Crystal & Space group & Case & Method & Result \\
\hline
Cs$_{2}$SnBrClI$_{4}$ & I4mm & biaxially strained by +3% in the (001) plane, cell otherwise fixed & r²SCAN & average nearest-neighbor distance ⟨d$_{NN}$⟩ 3.042 angstrom; smallest first-neighbour distance of bromine 2.650 angstrom; maximum distance from Br to its first-shell neighbors 2.650 angstrom \\
PbSiGe2 & Cm & P1 order with 50% unlike pairs & GGA-PBEsol & average DOS within approximately ±0.4 eV of the Fermi level 0.159 states/eV per atom \\